| formula | symmetry | case | method | residual resistivity [μΩ cm] | residual resistivity per defect concentration [μΩ cm per % of sites] |
|---|---|---|---|---|---|
| copper | Fm-3m | random substitution of copper by sulfur, 5.8 defects per 100 lattice sites, static lattice, directionally averaged | r²SCAN + Kubo-Greenwood on PBEsol geometries | 52.5 | 9.1 |
| copper dialuminide | I4/mcm | random substitution of aluminum by germanium, c = 6.2/100 per lattice site, or 9% relative to Al sites only, static ions, directional average | r²SCAN + Kubo-Greenwood on PBEsol geometries | 8.9 | 1.4 |